DFT results

When PbU₂O₂ [I4/mmm, No. 139] is calculated with r2SCAN meta-GGA, the largest atomic moment is 2.08 μB, the magnetisation is 0.00 T and the size of the spin polarisation at Fermi level is 0.00 %.

When Fe₃Ni₂ [I4/mmm, No. 139] is calculated with r2SCAN meta-GGA (remark: the magnetic order is undecided), the largest atomic moment is 2.95 μB, the magnetisation is 2.00 T, the size of the spin polarisation at Fermi level is 71 % and the lead of parallel spins over the best other order is 2 meV per magnetic atom. As measured, Fe0.6Ni0.4 (alloy, Fm-3m) has an ordered moment of 2.44 μB (polycrystal, for Fe, 298 K, disordered, neutron scattering). As measured, Fe0.6Ni0.4 (alloy, L1_0, P4/mmm) has a saturation magnetisation of 1.847 T (film).

When BaLu₂MnO₅ [Pnma, No. 62] is calculated with r²SCAN+U, the largest atomic moment is 3.95 μB, the magnetisation is 0.00 T and the lead of parallel spins over the best other order is -3 meV per magnetic atom.

We ran r2SCAN meta-GGA on L10 NiPd and found that its largest atomic moment is 0.96 μB, its magnetisation is 0.55 T, its size of the spin polarisation at Fermi level is 80 % and its lead of parallel spins over the best other order is 59 meV per magnetic atom.

When Sc2IrO6 [P42/mnm] is calculated with r2SCAN meta-GGA, the largest atomic moment is 1.10 μB, the magnetisation is 0.00 T and the lead of parallel spins over the best other order is -67 meV per magnetic atom.

We ran r2SCAN meta-GGA on Zr₄VSi₃ [I4/mcm, No. 140] and found that its largest atomic moment is 1.42 μB, its magnetisation is 0.00 T, its size of the spin polarisation at Fermi level is 0.00 % and its lead of parallel spins over the best other order is -47.9 meV per magnetic atom.

When Ag2CuO4 [P21] is calculated with r²SCAN+U, the largest atomic moment is 0.63 μB, the magnetisation is 0.00 T and the lead of parallel spins over the best other order is -4 meV per magnetic atom.

We ran r2SCAN meta-GGA on BaRu₃O₆ [Cmcm, No. 63] (remark: the magnetic order is undecided) and found that its largest atomic moment is 0.92 μB, its magnetisation is 0.00 T and its lead of parallel spins over the best other order is 0.0 meV per magnetic atom.